First-principles data

At the HISS level, an O vacancy near the interface of HfO2/SiO2 on Si(110) (1.0 Å into the amorphous SiO2 from interface 2, the first interface of SiO2 with HfO2, at a site bonded to 2 Hf + 1 Si) (remark: one site in one model; shallow levels aren't counted; includes a wider rearrangement of the stack) shows an equilibrium charge state at EF = E_VBM of Si of 2 e and a defect charge state with the Fermi level at the Si conduction band edge of 0.00 e.